First-principles data

BeSe [P-3m1]
functional: GFN1-xTB (tight binding)
volume per atom: 19.2 Å³ per atom

MgPd5 [Cmmm]
functional: DFT-PBEsol
electronic density of states near the Fermi level (within about 0.2 eV): 1.037 states/eV per atom
G_VRH: 59.70 GPa
E_Hill: 160.2 GPa
Hill-averaged Poisson ratio: 0.341
longitudinal wave velocity of the polycrystalline aggregate: 4.871 km s⁻¹
polycrystalline transverse sound velocity: 2.390 km s⁻¹